compound	space group	functional	result
Y4CuAt5	C2/m, No. 12	r²SCAN+rVV10	density of electronic states at εF 0.32 per eV per atom
La6IrPd3	P21/c	r²SCAN	product of resistivity and electron mean free path along the least favourable axis 42.2 ×10⁻¹⁶ Ω m²
HoTl	Pm-3m	r²SCAN	formation energy per atom -0.43 eV per atom
Ba6NiAu2	Pnnm, No. 58	r²SCAN	5p-projected electron count per Ba site in the occupied bands 6.0; band center ε_5p − EF of occupied Ba states -14.47 eV; 3d-projected electron count per Ni site in the occupied bands 9.2; band center ε_3d − EF of occupied Ni states -1.47 eV; 5d-projected electron count per Au site in the occupied bands 9.8; band center ε_5d − EF of occupied Au states -4.85 eV